When EuMnCoP2 (space group I-4m2) is calculated with GGA-PBEsol, the formation energy from the elements is -1.03 eV per atom.